First-principles data

| Crystal | Space group | System | Method | Remark | Highest phonon wavenumber at q = 0 (without LO–TO splitting) [cm^-1] |
|---|---|---|---|---|---|
| Sc3SiCP2N | Pm | - | MACE-MPA-0 (machine-learned potential) | without LO-TO splitting | 549 |
| AlB3NP3 | Pm, No. 6 | - | MACE-MPA-0 (machine-learned potential) | without LO-TO splitting | 647 |
| GaBP2 | R3m | - | vdW-DF3-opt2 | without LO-TO splitting | 744 |
| C18H10Se2 | P2_1/c, No. 14 | - | HSE06+D3(BJ) | without LO-TO splitting | 3231 |
| Pb2CdBi2 | I4/mmm, No. 139 | - | DFT (PBEsol) | without LO-TO splitting | 98 |
| In6AlPSb6 | Imm2, No. 44 | - | SevenNet-0 (machine-learned potential) | without LO-TO splitting | 293 |
| matlockite-type BaFCl | P4/nmm | on the lattice of BaFBr | PET-OMat-S (machine-learned potential) | without LO-TO splitting | 249 |
| Fe9Co2Ni | P4/mmm, No. 123 | - | EAM (force field) | without LO-TO splitting | 317 |
| CdScAlSe2Te2 | C2, No. 5 | - | PET-MAD-S 1.6 (machine-learned potential) | without LO-TO splitting | 340 |
| YGaB2O6 | R-3, No. 148 | - | MACE-MPA-0+D3(BJ) (machine-learned potential) | without LO-TO splitting | 1195 |
| La9Co2Sn3 | P-3m1, No. 164 | - | PET-OMat-S (machine-learned potential) | without LO-TO splitting | 170 |
| V6Zn2N | P4/mmm, No. 123 | - | SevenNet-0 (machine-learned potential) | without LO-TO splitting | 591 |
| Ga7P6Sb | R3m | - | PET-OMat-S (machine-learned potential) | without LO-TO splitting | 367 |
| K2GeBr4 | I4/mmm | - | r2SCAN meta-GGA | without LO-TO splitting | 135 |
| BaAuAg | C2/m | - | SevenNet-l3i5 (machine-learned potential) | without LO-TO splitting | 117 |
| C10H24N2NiO6 | C2, No. 5 | under 4 GPa | r2SCAN+rVV10 | without LO-TO splitting | 3651 |